Computed values

gamma-Li3AsO4, -1.5% (001) biaxial strain
functional: DFT-PBE
remark: doubtful
orientationally averaged effective hole mass (harmonic average): 3.402 m₀

CuSrBaO3 in Imm2, orthorhombic, -0.75% (001) biaxial strain
functional: DFT-PBEsol
longest O bond length in the first coordination shell: 2.001 Å
strain component in the direction normal to (001): 0.519 %

NiTlAsO4 in C2/c, monoclinic
functional: PBE+U
enthalpy of formation: -1.47 eV atom⁻¹

VCrO4 in Pmn21, orthorhombic
functional: AM05
net spin moment: 0.50 μB/atom

SnMgLi2 in P4/mmm, tetragonal
functional: DFT-r2SCAN
electronic density of states near the Fermi level (within about 0.2 eV): 0.243 states/eV per atom

Ga3PAs2 in I-4m2
functional: DFT (LDA)
enthalpy of formation: -0.35 eV atom⁻¹

In2Al2PAs2Sb in Pmm2, orthorhombic
functional: DFT-PBE
atomic volume: 27.1 A^3/atom

rock-salt LiCl
functional: DFT-r2SCAN
electron effective mass m*: 0.48 m₀

LaFeAl2O6 in P4/mmm
functional: DFT-PBE
max. atomic spin moment m_s: 3.810 Bohr magnetons

Ti2PbSrO6 in Fm-3m, cubic, uniaxially strained by +1.5% along [111]
functional: DFT-PBE
electron effective mass m*: 0.64 m₀

WFeS3Se in P3m1, trigonal, at 1 gigapascals
functional: rev-vdW-DF2
electronic density of states near the Fermi level (within about 0.2 eV): 0.518 states/eV per atom
degree of spin polarisation around E_F: -42.83 %
max. atomic spin moment m_s: 1.508 Bohr magnetons

Ti4CuLiS8 in F-43m, cubic
functional: DFT-PBE
unit cell dimension a: 10.08 Å
density: 3.363 g/cm^3
mean NN distance: 2.336 Å
distance from copper to the closest atom in its first coordination shell: 2.271 Å
longest Cu bond length in the first coordination shell: 2.271 Å

bcc Cs
functional: revPBE
electronic density of states near the Fermi level (within about 0.2 eV): 1.280 states/eV per atom
average Fermi velocity: 5.312 10⁵ m/s

Na6GeS in P-6m2, hexagonal, at 4 gigapascals
functional: DFT-r2SCAN
electronic density of states near the Fermi level (within about 0.2 eV): 0.207 states/eV per atom

Hg2ClI in I4mm, tetragonal, uniaxially strained by +2% along [110]
functional: r²SCAN+D3(BJ)
total energy per atom referenced to zero strain: 0.975 meV atom⁻¹
uniaxial stress (tension positive): 0.543 GPa

ScLaO3 in P3m1, trigonal, at 12 gigapascals
functional: DFT-PBEsol
unit cell dimension a: 3.621 Å
c-axis lattice parameter: 5.515 Å
density: 6.149 g/cm^3
mean NN distance: 2.149 Å
distance from lanthanum to the closest atom in its first coordination shell: 2.276 Å
longest La bond length in the first coordination shell: 2.593 Å
experimental value: ScLaO3 (perovskite, Pnma) at ambient pressure: density = 5.786 g/cm³ (from unit-cell volume)

ZnSiN2 in R3m, rhombohedral, in the ZnGeN2 lattice
functional: PBE+D3
minimum optical phonon frequency ω_min at the Γ point (imaginary modes negative): 171.3 cm⁻¹

Sn2GeSiO8 in Cmm2, +3% biaxial strain in the (010) plane
functional: DFT-PBE
total energy per atom referenced to zero strain: 29.42 meV atom⁻¹
mean in-plane stress (negative in compression): 13.80 GPa

Zn3S2Se in P3m1, trigonal, at 1.5 gigapascals
functional: DFT-PBEsol
minimum optical phonon frequency ω_min at the Γ point (imaginary modes negative): 52.47 cm⁻¹

FeAgK2F6 in I4/mmm, tetragonal
functional: DFT-r2SCAN
net spin moment: 0.00 μB/atom

Al2Hf4CN in P-3m1, trigonal, (0001) plane strained biaxially by +1.5%, remaining dimensions unchanged
functional: DFT (LDA)
electronic density of states near the Fermi level (within about 0.2 eV): 0.354 states/eV per atom
total energy per atom referenced to zero strain: 8.095 meV atom⁻¹
mean in-plane stress (negative in compression): 5.403 GPa

rock-salt NbN
functional: DFT-r2SCAN
remark: doubtful
electronic density of states near the Fermi level (within about 0.2 eV): 0.460 states/eV per atom

MoTaS4 in P-6m2, hexagonal
functional: DFT (LDA)
electronic density of states near the Fermi level (within about 0.2 eV): 0.395 states/eV per atom

TaNbVN3 in P-6, +3% biaxial strain in the (11-20) plane, other dimensions held
functional: DFT-PBEsol
remark: doubtful
electronic density of states near the Fermi level (within about 0.2 eV): 0.217 states/eV per atom